Calculated properties

When Sc substituting for Al (4-fold site) in Mg2InAl3O8 (C2/m) (1 in 6) is calculated with r²SCAN, the ΔE$_{sub}$ is -0.79 eV. We ran LDA on gallium-site tin (site 3 of 7) in Ga$_{7}$P$_{5}$Sb$_{2}$ (Cm, #8) (1 out of 21) (remark: doubtful: it includes the strain energy of another functional's geometry) and found that its ΔE$_{sub}$ is 1.26 eV.